## GeHfNi (space group No. 62), (010) face, 3.8 Å thick layer
r2SCAN+rVV10 results
N(E) within ~0.2 eV of E$_{F}$: 0.484 states/eV per atom

## NiSc, (110) film, thickness ≈ 9 Å, Pd substituted for the outermost Ni
vdW-DF-C09 results
N(E) within ~0.2 eV of E$_{F}$: 0.664 states/eV per atom

## Nb$_{3}$W (space group No. 166), (0001) face, 3.7 Å thick layer
DFT-r2SCAN results
N(E) within ~0.2 eV of E$_{F}$: 1.009 states/eV per atom

## Ni2AuCuSn4 (space group P-3m1), (10-10) surface, 3.5 Å film
DFT-r2SCAN results
N(E) within ~0.2 eV of E$_{F}$: 0.606 states/eV per atom

## Ir$_{2}$SiZr, (001) film, ~10 Å thick, indexed on the ordered crystal's axes, outermost Ir replaced by Ni
DFT-HSE06 results
N(E) within ~0.2 eV of E$_{F}$: 0.425 states/eV per atom

## S$_{6}$Sn$_{2}$Ti (space group No. 162)
DFT (LDA) results
remark: doubtful: it relaxed to a cell whose proportions differ from the given one's by over 8%
N(E) within ~0.2 eV of E$_{F}$: 0.267 states/eV per atom

## CuPt$_{2}$W (space group No. 123)
DFT-PBEsol results
N(E) within ~0.2 eV of E$_{F}$: 0.438 states/eV per atom
avg. Fermi velocity v$_{F}$: 5.925 10⁵ m/s
shear modulus (VRH average): 120.8 GPa
Hill-averaged Young's modulus: 313.9 GPa
second-order elastic constant C$_{11}$: 467.9 GPa
second-order elastic constant C$_{12}$: 123.4 GPa

## F$_{3}$N$_{2}$OSr$_{6}$ (space group No. 12), (010) face, 11.1 Å thick layer
AM05 results
remark: doubtful: the average over energy may be far from the value at the Fermi level itself, and can even change the other way
N(E) within ~0.2 eV of E$_{F}$: 0.185 states/eV per atom

## Mg$_{3}$YZn$_{3}$ (space group No. 176), (0001) face, 11.4 Å thick layer
DFT-PBEsol results
N(E) within ~0.2 eV of E$_{F}$: 0.637 states/eV per atom

## Ta10Nb3 (space group P-1), (010) surface, 10.8 Å film
r2SCAN+SOC results
N(E) within ~0.2 eV of E$_{F}$: 1.229 states/eV per atom

## NV$_{2}$Zn (space group No. 194), (10-10) face, 9.9 Å thick layer
HISS results
N(E) within ~0.2 eV of E$_{F}$: 0.357 states/eV per atom

## N$_{2}$Zr$_{3}$ (space group No. 71), (100) face, 9.8 Å thick layer
DFT-HSE06 results
N(E) within ~0.2 eV of E$_{F}$: 0.467 states/eV per atom

## Ni$_{7}$Ta$_{6}$ (space group No. 166), (10-11) face, 12.3 Å thick layer
DFT (LDA) results
N(E) within ~0.2 eV of E$_{F}$: 1.050 states/eV per atom

## NbSbSi (space group No. 129), (100) face, 9.1 Å thick layer
DFT-r2SCAN results
N(E) within ~0.2 eV of E$_{F}$: 0.500 states/eV per atom

## Mo3RuCo2Si3 (space group P3m1), (11-20) surface, 5.9 Å film
DFT-HSE06 results
N(E) within ~0.2 eV of E$_{F}$: 0.415 states/eV per atom

## AlGaLaPd (space group No. 160), (11-20) face, 8.5 Å thick layer
DFT-r2SCAN results
N(E) within ~0.2 eV of E$_{F}$: 0.724 states/eV per atom

## Ca$_{3}$IrSn$_{3}$ (space group No. 12), (001) face, 14.3 Å thick layer
DFT-PBEsol results
N(E) within ~0.2 eV of E$_{F}$: 0.649 states/eV per atom

## Ag$_{2}$Ca$_{4}$GaZn (space group No. 166), (11-20) face, 10.3 Å thick layer
DFT-r2SCAN results
N(E) within ~0.2 eV of E$_{F}$: 0.672 states/eV per atom

## GePtZr (space group No. 62), (001) face, 11.5 Å thick layer
r2SCAN+SOC results
N(E) within ~0.2 eV of E$_{F}$: 0.452 states/eV per atom

## Co$_{2}$Hf$_{3}$Rh (space group No. 123), (110) face, 8.9 Å thick layer
DFT-HSE06 results
N(E) within ~0.2 eV of E$_{F}$: 0.423 states/eV per atom
spin polarisation near the Fermi level: 2.93 %
maximum local spin moment: 1.724 μ_B

## As$_{5}$BGa$_{2}$In$_{2}$ (space group No. 160)
DFT-PBEsol results
N(E) within ~0.2 eV of E$_{F}$: 0.042 states/eV per atom
shear modulus (VRH average): 33.94 GPa
Hill-averaged Young's modulus: 87.12 GPa
second-order elastic constant C$_{11}$: 106.9 GPa
second-order elastic constant C$_{12}$: 45.96 GPa
second-order elastic constant C$_{13}$: 38.03 GPa

## ordered Mn$_{2}$Ga$_{0.5}$Al$_{0.5}$ (space group No. 65)
HISS results
N(E) within ~0.2 eV of E$_{F}$: 0.458 states/eV per atom

## HfNb2Ge (space group Cmcm), (001) surface, 6.1 Å film
DFT-HSE06 results
N(E) within ~0.2 eV of E$_{F}$: 0.792 states/eV per atom

## SbTeU (space group No. 129), (100) face, 8.5 Å thick layer
DFT-PBEsol results
N(E) within ~0.2 eV of E$_{F}$: 2.606 states/eV per atom
spin polarisation near the Fermi level: 87.60 %
maximum local spin moment: 2.332 μ_B

## GaTiZnZr (space group No. 119), (100) face, 8.3 Å thick layer
DFT-r2SCAN results
N(E) within ~0.2 eV of E$_{F}$: 0.992 states/eV per atom

## LaAlGe2, (001) film, about 7 Å thick (on the ordered crystal's own axes), with Cu for the outermost Al
vdW-DF-C09 results
N(E) within ~0.2 eV of E$_{F}$: 0.453 states/eV per atom

## CaIrSr$_{2}$ (space group No. 62), (010) face, 9.7 Å thick layer
r2SCAN+SOC results
N(E) within ~0.2 eV of E$_{F}$: 0.384 states/eV per atom

## WAgCu, (100) film, about 11 Å thick
AM05 results
N(E) within ~0.2 eV of E$_{F}$: 0.614 states/eV per atom

## Mg$_{3}$Zr$_{2}$ (space group No. 166), (0001) face, 12.9 Å thick layer
DFT-HSE06 results
N(E) within ~0.2 eV of E$_{F}$: 1.160 states/eV per atom

## BaIr$_{2}$Sn$_{2}$, (010) film, ~12 Å thick, indexed on the ordered crystal's axes, outermost Sn replaced by Pb
DFT-PBEsol results
N(E) within ~0.2 eV of E$_{F}$: 0.602 states/eV per atom

## Hf$_{3}$InTi$_{2}$, (010) film, approximately 13 Å in thickness, {110}-oriented with respect to the parent tetragonal axes
optPBE-vdW results
N(E) within ~0.2 eV of E$_{F}$: 1.573 states/eV per atom

## Ga$_{2}$IrSr$_{2}$ (space group No. 12), (010) face, 8.7 Å thick layer
DFT-r2SCAN results
N(E) within ~0.2 eV of E$_{F}$: 0.703 states/eV per atom